Simulation summary

Crystal	Symmetry	Case	Theory	Average outward displacement of the defect's nearest neighbors [angstrom]	Largest displacement of a host atom [angstrom]
K3NbO8	I-42m	neutral K vacancy (12-fold site), 24-atom cell	DFT-r2SCAN	0.051	0.105
zirconium mononitride (ZrN)	#194	neutral nitrogen vacancy (V(N)), periodic cell with 36 atoms	DFT-r2SCAN	0.038	0.082